[Au(C3H4N2)2]+ (solvent: water), linear, singlet, ligand bound by 2 ring N, protonated at ring N ×2; ligand, in any protonation state: imidazole / B3LYP-D4/C-PCM with no outer waters / bond length from Au to the ligand's ring N: 2.030 Å